Calculated properties

rev-vdW-DF2 run on HCOOH* dissociating into COOH* and H* on Mo (110) precovered with 1.1 methylbenzene per square nanometre, surface cell area 1.75 nm² (remark: this method missed its lab check on clean surfaces' barriers; the barrier may be too high, as the path starts above the reactants' lowest state) finished: activation energy (E_a) relative to the adsorbed reactant state = 0.36 eV, reverse reaction barrier with respect to separately adsorbed products = 0.85 eV
optB88-vdW//rev-vdW-DF2 run on reaction Rh(hfac)(CO)2* → Rh(hfac)(CO)* + CO* on Rh(111) precovered with 5.7 CO per nm², 1.57 nm² cell, hfac: hexafluoroacetylacetonate (remark: the same calculation in rev-vdW-DF2 missed its lab check on clean surfaces' barriers) finished: activation energy (E_a) relative to the adsorbed reactant state = 0.24 eV, transition-state energy referenced to the vapor-phase reactant = -2.45 eV, TS energy shift, covered minus clean surface, gas-referenced = 0.58 eV
RPBE//rev-vdW-DF2 run on the reaction BOC(CF3)(CHC(CF3)(O))* → hfac* + B* on Ir(100), hfac: hexafluoroacetylacetonate finished: activation energy (E_a) relative to the adsorbed reactant state = 1.06 eV
RPBE//rev-vdW-DF2 run on reaction Ru(dmpd)2* → Ru(CH3C(CH2)CHC(CH2)CH2)(dmpd)* + H* on Ru(10-15) precovered with 5.9 O per nm², 1.69 nm² cell, dmpd: 2,4-dimethylpentadienyl (remark: the layer rearranges into a higher form than its reference, and a lower one may exist; the search may have missed a lower arrangement of the layer; the reactant is unbound in this method, so this means little) finished: activation energy (E_a) relative to the adsorbed reactant state = 0.36 eV